DFT results

Task: estimate the r2SCAN result for Ba3CuIn (space group C2/m).
Answer: nearest neighbours (Cu–Cu) 2.45 Å, nearest neighbours (Ba–Cu) 3.12 Å and nearest neighbours (Ba–In) 3.62 Å